We ran RPBE//r2SCAN+rVV10 on the reaction CH3* + H* → CH4(g) (recombinative desorption) at two neighbouring top atoms (In-CH3 and In-H) on otherwise H-covered InN(0001) (H on three top atoms in four, 1.30 nm² cell) (remark: r2SCAN+rVV10 missed its lab check on barriers; its electronic state is in doubt) and found that its backward barrier from the adsorbed products is 1.72 eV.
We ran LC-ωPBE on a dangling bond of O3≡Si• type near the SiO$_2$/Si$_{0.75}$Ge$_{0.25}$(110) interface (Si$_{0.75}$Ge$_{0.25}$ strained to Si) (4.3 Å into the amorphous SiO2 from interface 2, total charge 0, reaction: Si• + H2S → Si-SH + H) (remark: one path at one site in one model; the bonds that change differ from those named; only one step of a longer route, starting from an intermediate; not checked against measurements) and found that its E$_{TS}$ − E$_{FS}$ is 0.67 eV.
When an unsaturated bond on a Ge atom bonded to three O atoms, close to the interface of GeO$_2$ on Ge(001) (3.7 Å into the amorphous GeO2 from interface 2, total charge 0, reaction: Ge-H + NH3 → Ge-NH2 + H2) is calculated with r2SCAN+rVV10 (remark: one path at one site in one model; the bonds that change differ from those named; more than one step, with one saddle converged; the products have a lower arrangement; not checked against measurements), the E$_{TS}$ − E$_{FS}$ is 0.97 eV.
When the Si dangling bond with one back bond each to Ge, O and Si near the SiO$_2$/Si$_{0.5}$Ge$_{0.5}$(001) interface (Si$_{0.5}$Ge$_{0.5}$ strained to Si) (0.7 Å into the Si0.5Ge0.5 from interface 2, total charge 0, reaction: Si• + HF → Si-F + H) is calculated with r²SCAN (remark: one path at one site in one model; the released atom ends up bonded, not free; an end point may not be fully relaxed; more than one step, with one saddle converged; the path dips below its end; not checked against measurements), the E$_{TS}$ − E$_{FS}$ is 1.23 eV.